{"compound": "KRuAs", "space_group": "No. 129", "method": "linear response in PBEsol", "electron-phonon coupling constant λ": 0.19}
{"compound": "WB2Se3S", "space_group": "No. 156", "method": "rev-vdW-DF2", "volume [Å³/atom]": 17.4}